First-principles data

[OFR2] Au2Ca3Sb4Zn2 in P-3m1, no. 164 (remark: doubtful: it includes the strain energy of another functional's geometry): ΔEf = -0.67 eV/atom
[r2SCAN] Cl2HgPb2S2 in C2/m, no. 12: ΔEf = -0.80 eV/atom
[vdW-DF3-opt1] InYZn in C2/m, no. 12 (remark: doubtful: it includes the strain energy of another functional's geometry): ΔEf = -0.49 eV/atom
[RPA@r2SCAN] chromium diboride in R-3m, no. 166: ΔEf = -0.38 eV/atom; vs expt.: CrB2 (C32, hexagonal, P6/mmm): formation enthalpy = -31 kcal/mol
[MACE-MPA-0+D3(BJ) (machine-learned potential)] ordered CsO4I0.5Br0.5 in I-4m2, no. 119: ΔEf = -0.86 eV/atom
[HSE06] C5FeO5 in C2/c, no. 15 (remark: doubtful: it includes the strain energy of another functional's geometry): ΔEf = -0.59 eV/atom
[PBEsol] AlBGa3N5 in R3m, no. 160: ΔEf = -0.68 eV/atom
[TPSS] IrLi5O4 in C2/m, no. 12 (remark: doubtful: it includes the strain energy of another functional's geometry): ΔEf = -1.57 eV/atom
[HSE06] Ti2CoPd in P4/mmm (remark: doubtful: it includes the strain energy of another functional's geometry): ΔEf = -0.32 eV/atom
[PBEsol] NaBe2Zn2P3 in R-3m, R-3m order with 100% unlike pairs: ΔEf = -0.25 eV/atom
[r2SCAN+D3(BJ)] Re2S4Se2Ti in P3m1, no. 156: ΔEf = -0.63 eV/atom
[HSE06] Cu7Pt2 in P-31m, no. 162: ΔEf = -0.11 eV/atom
[MACE-MPA-0 (machine-learned potential)] Eu2O2Se in P-3m1, no. 164: ΔEf = -2.55 eV/atom
[PBEsol] CoGe2Ni7Si2 in Pm, no. 6: ΔEf = -0.48 eV/atom
[BEEF-vdW] AuPd3Sb6Sn2 in R-3, no. 148: ΔEf = -0.20 eV/atom
[r2SCAN] As6BGa2In3 in P3m1, no. 156: ΔEf = -0.18 eV/atom
[PBEsol] Mn9Cd3CN2 in P-3m1: ΔEf = -0.07 eV/atom
[MACE-MPA-0 (machine-learned potential)] BiSb2Sc3 in P63/mmc, no. 194: ΔEf = -0.86 eV/atom
[rVV10] C4H12CdI2N4Se4 in Fdd2, no. 43: ΔEf = -0.16 eV/atom
[PET-MAD-S 1.6 (machine-learned potential)] ordered TiAuAl1.5Ga0.5 in Fmmm, no. 69: ΔEf = -0.51 eV/atom
[TM] AuCuIn2Ni2 in P-6m2, no. 187 (remark: doubtful: it includes the strain energy of another functional's geometry): ΔEf = 0.04 eV/atom
[r2SCAN] BiSnTe3 in P-31m, no. 162 (remark: doubtful: it includes the strain energy of another functional's geometry): ΔEf = -0.21 eV/atom
[HSE06] MnTe5 in Cmmm (remark: not the ground state; doubtful: it includes the strain energy of another functional's geometry): ΔEf = -0.13 eV/atom
[r2SCAN] CrCuGa2Ir2Ti2 in P-4m2, no. 115 (remark: doubtful: it includes the strain energy of another functional's geometry): ΔEf = -0.61 eV/atom
[SCAN+rVV10] Sb2Sn2Zn in P3m1, no. 156: ΔEf = 0.11 eV/atom
[LDA] Ge2Ta2Ti in P4/mbm, no. 127 (remark: doubtful: it includes the strain energy of another functional's geometry): ΔEf = -0.49 eV/atom
[r2SCAN] AlCu3Pt in Imm2, no. 44: ΔEf = -0.36 eV/atom
[HSE06] C3Fe4O in R-3m, no. 166 (remark: doubtful: the cell isn't fully relaxed): ΔEf = 0.43 eV/atom
[r2SCAN] ZrTi5AlAs2 in Amm2: ΔEf = -0.67 eV/atom
[r2SCAN] Hf8V in I4/mmm, no. 139 (remark: doubtful: it includes the strain energy of another functional's geometry): ΔEf = 0.22 eV/atom
[PBEsol] Co6BSiGe in P-6, spins ferromagnetic: ΔEf = -0.30 eV/atom
[MS-B86bl] PtSe3TaTe in Cm, no. 8 (remark: doubtful: it includes the strain energy of another functional's geometry): ΔEf = -0.41 eV/atom